| Compound | Symmetry | System | Theory | Remark | Highest Γ-point phonon frequency [cm⁻¹] |
|---|---|---|---|---|---|
| Au6MgPd | I4/mmm, No. 139 | - | PET-OMat-S (machine-learned potential) | without LO-TO splitting | 234 |
| chalcopyrite ZnSnP2 | I-42d | +3% uniaxial strain along [110] | DFT (r2SCAN) | without LO-TO splitting | 350 |
| stannite-type Cu2GeHgS4 | - | +1.12% shear, axes [001] and [110] | MACE-MPA-0+D3(BJ) (machine-learned potential) | without LO-TO splitting | 351 |
| Ta8CuRuRh2 | I4/mmm | on the lattice of Zr8CuRuRh2 | PET-MAD-S 1.6 (machine-learned potential) | without LO-TO splitting | 152 |
| AsInO4 | Cmcm, No. 63 | - | DFT (PBEsol) | without LO-TO splitting | 871 |
| AuCTi2 | R-3m, No. 166 | - | DFT (PBEsol) | without LO-TO splitting | 640 |
| CdO6SnZn3 | R3m, No. 160 | - | DFT (PBEsol) | without LO-TO splitting | 595 |
| Zr3AgZn2 | P4/mmm | -1.6% biaxial strain in the (001) plane | PET-MAD-S 1.6 (machine-learned potential) | without LO-TO splitting | 190 |
| InLiMg2S4 | I-42m, No. 121 | - | DFT (PBEsol) | without LO-TO splitting | 369 |
| CuKS | P63/mmc, No. 194 | - | DFT (PBEsol) | without LO-TO splitting | 261 |
| GaInN2 | R-3m, No. 166 | P = 6 GPa | DFT (PBEsol) | without LO-TO splitting | 587 |
| Pd3TiZn2 | P4/mmm, No. 123 | - | MACE-MPA-0 (machine-learned potential) | without LO-TO splitting | 209 |
| alpha-CTa2 | - | - | HISS | without LO-TO splitting | 694 |
| Al2PtSc6 | P-62m, No. 189 | - | DFT (PBEsol) | without LO-TO splitting | 263 |
| AlCoNi2 | R-3m, No. 166 | constrained to the CoNi2Cu lattice | PET-OMat-S (machine-learned potential) | without LO-TO splitting | 350 |
| PtPbBiO6 | P312 | +2.4% biaxial strain in the (0001) plane, other dimensions held | SevenNet-0 (machine-learned potential) | without LO-TO splitting | 503 |
| Ca2N2F | C2/c | - | DFT (PBEsol) | without LO-TO splitting | 1269 |
| CGe3Pb3Sn | P3m1, No. 156 | - | DFT (r2SCAN) | without LO-TO splitting | 454 |
| Al4MoPt2W | Pmmm, No. 47 | - | PET-OMAD-S (machine-learned potential) | without LO-TO splitting | 360 |
| Al2In3PSb4 | R3m, No. 160 | - | GAM | doubtful: the pseudopotential, basis or grid may have caused an error; without LO-TO splitting | 399 |
| Ba2Sb | Fm-3m | - | HSEsol | without LO-TO splitting | 111 |
| InAl2N3 | P-3m1 | - | DFT (r2SCAN) | without LO-TO splitting | 729 |
| 1T-Se2Ta | - | - | rVV10 | without LO-TO splitting | 251 |
| Ba2CaS4Sr | P2/m, No. 10 | - | DFT (PBEsol) | without LO-TO splitting | 247 |